{"compound": "ZrNbAl6", "space_group": "Cmmm", "method": "r2SCAN-L", "electronic DOS in a window of about ±0.2 eV centered on the Fermi energy [states/eV per atom]": 0.269}